Within r2SCAN meta-GGA, LaCmAu2 (Fm-3m) is found to have a ΔH_f of -0.80 eV/atom. Cs4SiTe4 (P-43m) was studied in r2SCAN meta-GGA, where its ΔH_f equals -0.99 eV/atom. NiNbF8 (P21212, no. 18) was studied in r²SCAN+U+rVV10, where its ΔH_f equals -2.71 eV/atom. GaGe2Sb (Pmma) was studied in r²SCAN+rVV10, where its ΔH_f equals 0.00 eV/atom. Al7C (P321) was studied in r2SCAN meta-GGA, where its ΔH_f equals 0.01 eV/atom. Within r2SCAN meta-GGA, Rh32Be15Si17 (Im-3m, no. 229) is found to have a ΔH_f of -0.82 eV/atom. CaCO3 (P-1) was studied in r2SCAN meta-GGA, where its ΔH_f equals -2.43 eV/atom. When CaCO3 (R-3c) is measured, the formation enthalpy is -1207.6 kJ/mol (298 K). MnCoNi2Ge2 (Pmma, no. 51) was studied in r2SCAN meta-GGA, where its ΔH_f equals -0.17 eV/atom. Mg2Ta2O5 (R-3) (no spin) was studied in r2SCAN meta-GGA, where its ΔH_f equals -2.78 eV/atom. Nb5Co4Ge (C2/m, no. 12) was studied in r2SCAN meta-GGA, where its ΔH_f equals -0.18 eV/atom. Pd3C2 (P31m) was studied in r2SCAN meta-GGA, where its ΔH_f equals 0.18 eV/atom. Within r²SCAN+rVV10, VS2F (Cmcm, no. 63) is found to have a ΔH_f of -1.54 eV/atom. V3Fe3Sn4 (P1, no. 1) was studied in r2SCAN meta-GGA, where its ΔH_f equals 0.00 eV/atom. Within r2SCAN meta-GGA, KTiCd5 (P3m1, no. 156) is found to have a ΔH_f of -0.04 eV/atom. Within r2SCAN meta-GGA, FeScGaAlN4 (P3m1, no. 156) is found to have a ΔH_f of -1.07 eV/atom. Within r2SCAN meta-GGA, AlZr3N5 (Cmcm, no. 63) is found to have a ΔH_f of -1.65 eV/atom. Within r2SCAN meta-GGA, AlNbO3 (Pmn21, no. 31) is found to have a ΔH_f of -2.90 eV/atom. Within r2SCAN meta-GGA, Ba2RuO6 (Fm-3m, no. 225) is found to have a ΔH_f of -1.81 eV/atom. Mn5Ir3 (P-4m2, no. 115) was studied in r2SCAN meta-GGA, where its ΔH_f equals -0.40 eV/atom. Co3Cu4 (I4/mmm) was studied in r2SCAN meta-GGA, where its ΔH_f equals 0.05 eV/atom. Within r2SCAN meta-GGA, La2RhSe (P63/mmc) is found to have a ΔH_f of -1.33 eV/atom. Within r2SCAN meta-GGA, Ru4C (P2/m) is found to have a ΔH_f of 0.08 eV/atom. VBN2 (R3m, no. 160) was studied in r2SCAN meta-GGA, where its ΔH_f equals -0.94 eV/atom. MnMoN (P4/nmm) was studied in r2SCAN meta-GGA, where its ΔH_f equals -0.30 eV/atom.